Hg2SiTe4 [I-4, no. 82]
functional: r2SCAN+rVV10
me*: 0.14 m_0

Ni8ZnSi2 [C2/m]
functional: r2SCAN
Ni 3d partial density of states at the Fermi level per eV per Ni atom: 0.66
Zn 3d partial density of states at the Fermi level per eV per Zn atom: 0.015
Si 3p partial density of states at the Fermi level per eV per Si atom: 0.22

AgF6Ti [C2/m, no. 12]
functional: r2SCAN+rVV10
largest sphere-integrated spin magnetisation: 0.62 μ_B

Au13In2 [P-1, no. 2]
functional: r2SCAN
average Au Bader charge: -0.15 e
average In Bader charge: 0.94 e

CrGeLaO5 [Pbam, no. 55]
functional: r2SCAN+U
minimum Ge–O interatomic distance: 1.78 Å
minimum Cr–O interatomic distance: 1.97 Å
minimum La–O interatomic distance: 2.37 Å

InCrO2 [R-3m]
functional: r2SCAN+U
d ln M/d ln V: 0.22
bulk modulus −V(∂P/∂V): 154 GPa

FeNi2Zn [P4/mmm, no. 123]
functional: r2SCAN
local magnetic moment on Fe: 3.05 μ_B
local magnetic moment on Ni: 0.53 μ_B
local magnetic moment on Zn: -0.03 μ_B

Pt2SiYb [Pnma, no. 62]
functional: r2SCAN
d ln M/d ln V: -0.89
bulk modulus −V(∂P/∂V): 145 GPa

Gd2O6TiZn [P21/c, no. 14]
functional: r2SCAN
net magnetic moment μ: 0.00 μB/atom

C5H7O2Tl [Iba2, no. 45]
functional: r2SCAN+rVV10
mh* along c: 6.1 m_0
a-axis hole effective mass: 7.4 m_0
effective hole mass parallel to b: 30 m_0

C16H13FO2S [P-1]
functional: r2SCAN+rVV10
theoretical VBM–CBM gap: 2.84 eV

ScIrGa [Pnma]
functional: r2SCAN
interband imaginary permittivity ε″ at 3 eV: 19
interband imaginary permittivity ε″ at 5 eV: 9.2

Fe3InSn2 [P6/mmm, no. 191]
functional: r2SCAN
shear modulus of elasticity: 59.4 GPa
Young modulus: 148 GPa
Poisson's ratio: 0.25
mass per unit volume: 7.94 g/cc
bulk modulus −V(∂P/∂V): 98.1 GPa
universal anisotropy index (5G_V/GR + KV/KR − 6): 0.29

Ba3Ge6N4O9 [P3, no. 143]
functional: r2SCAN shifted to the HSE06 gap
RI at 589 nm (polarization ⊥ c): 1.85
n (E ∥ c, λ = 589 nm): 1.86

Bi2GaY5 [Pnma, no. 62]
functional: r2SCAN+rVV10
absolute value of the spin moment μS at the Y site (SOC included): 0.15 μ_B
spin contribution to the total magnetic moment with SOC: 1.93 μB per formula unit

LaO12Ta4 [Im-3m, no. 229]
functional: r2SCAN
average spin moment per O atom including induced moments: 0.08 μ_B